DFT results

Formula  Space group  Case  Method  Result
RhPtCu2  Cm  Fe substituting for Pt, 1 in 9  r2SCAN meta-GGA  unit-cell edge length a 4.623 Å; cell length b 2.668 Å; lattice parameter c 8.694 Å; average bond length at the dopant site (12 nearest neighbors) 2.644 Å; relative variation of the volume per atom -0.563 %
(11-20) LaPdGaAl surface  R3m  6.4 Å film  PET-OMAD-S (machine-learned potential)  surface energy σ 1.2 J/m²